H_i point defect near the interface of a-Al₂O₃ on a-InGa₃Zn₂O₈, host a-Al₂O₃, depth from interface 2: 5.7 Å, bonded neighbors: 1 O at q = +1, 2 Al at q = -1 by HISS (remark: one site in one model; one charge is only metastable; the same calculation in HSE06 missed its lab check) -> +1/0 CTL referenced to the VBM of amorphous InGa₃Zn₂O₈ 6.30 eV